We ran DFT-LDA on an O atom occupying a N lattice site in YTaN2 in R-3m, no. 166 (1 out of 14) (remark: doubtful: it includes the strain energy of another functional's geometry) and found that its substitution energy is -1.6 eV.
We ran HSE12 on stannite Cu2HgSiTe4(1 0 0) surface (t_film = 9.1 Å) and found that its calculated smallest direct gap is 0.650 eV.